Calculations on tetragonal Ir₂TaScSb₂ (space group I4̄2d, No. 122) with r²SCAN with the gap of HSE06, with independent particles yield an optical constant k of the film at 365 nm of 2.62 and an optical constant n of the film at a wavelength of 365 nm of 4.84.
Calculations on monoclinic DySb₂AsSe₅S (space group P2₁/m, No. 11) with r²SCAN with the gap of HSE06, with independent particles yield an optical constant k of the film at 365 nm of 2.47 and an optical constant n of the film at a wavelength of 365 nm of 3.84.
With r²SCAN, with independent particles, we obtain for monoclinic Ni₄CoV₂ (space group C2/m, No. 12) an optical constant k of the film at 365 nm of 4.03 and an optical constant n of the film at a wavelength of 365 nm of 2.21.
Calculations on tetragonal BiSnPt₂HfLu (space group P4̄m2, No. 115) with r²SCAN with the gap of HSE06, with independent particles yield an optical constant k of the film at 365 nm of 2.84 and an optical constant n of the film at a wavelength of 365 nm of 3.42.
With r²SCAN, with independent particles, we obtain for tetragonal HfGeTe (space group P4/nmm, No. 129) an optical constant k of the film at 365 nm of 1.77 and an optical constant n of the film at a wavelength of 365 nm of 3.23.
Calculations on monoclinic WTaO₅ (space group C2/c, No. 15) with r²SCAN+U with the gap of HSE06, with independent particles yield an optical constant k of the film at 365 nm of 0.65 and an optical constant n of the film at a wavelength of 365 nm of 3.14.
With r²SCAN with the gap of HSE06, with independent particles, we obtain for monoclinic IrNiFe₂TaTi₃As₄ (space group P2, No. 3) an optical constant k of the film at 365 nm of 3.04 and an optical constant n of the film at a wavelength of 365 nm of 4.03.
Calculations on tetragonal W₃Ta₂Ge₂Si₈ (space group I4/mmm, No. 139) with r²SCAN+rVV10, with independent particles yield an optical constant k of the film at 365 nm of 2.46 and an optical constant n of the film at a wavelength of 365 nm of 3.96.